Q: What does ωB97M-V//ωB97X-D3(BJ) give for the gas-phase reaction HfCl4 + Si(NH2)(OSiH3)3 → Hf(NH2)Cl3 + SiCl(OSiH3)3 (second reactant: a molecular model of an amino group on oxide; surface modeled: silicon oxynitride) (remark: not checked against measurements; the pair has a much lower bound form, so the molecule may stay on the site instead)?
A: The ΔG_rxn (100 °C, 1 bar) is 31.0 kJ mol⁻¹, the ΔG_rxn (200 °C, 1 bar) is 27.8 kJ mol⁻¹, the ΔG_rxn (300 °C, 1 bar) is 24.6 kJ mol⁻¹ and the ΔG_rxn (400 °C, 1 bar) is 21.4 kJ mol⁻¹.